Computed values

Ga₄SnO₈ in C2/m, no. 12; DFT (r2SCAN) (remark: the crystal is unstable); −ΔE_rxn with solid Ni 0.09 eV per Ni atom